InP, O-O pair (O$_\text{P}$–O$_\text{P}$), charge state 0 by DFT-r2SCAN → Bader charge of one In atom 1.0 Å from the defect center 0.59 e, average Bader charge of 4 In atoms 3.1 Å from the defect center 0.99 e, average Bader charge of 2 P atoms 3.6 Å from the defect center -0.84 e, average Bader charge of 2 In atoms 4.4 Å from the defect center 1.00 e, average Bader charge of 4 P atoms 5.4 Å from the defect center -0.83 e, Bader charge of one P atom 5.5 Å from the defect center -0.83 e
surface-hydroxylated bixbyite-structured In$_2$O$_3$(111) bearing 3.4 bridge-bonded OH per nm², surface In atom (bonded to 5 O; 1.5 Å below the adsorbate-free surface's top heavy atom) beside the adsorbed product of the step O-ZnEt* + H2O → O-Zn(OH)* + C2H6 (earlier: ZnEt2 binds at O-H and loses Et as C2H6), adsorbed at an areal density of 0.56/nm² by r²SCAN on r²SCAN+rVV10 geometries (remark: the product may have lower forms) → atoms-in-molecules (AIM) charge on In in the ground state 1.88 e, net Bader charge of the core-ionized indium atom, core-hole charge included 2.28 e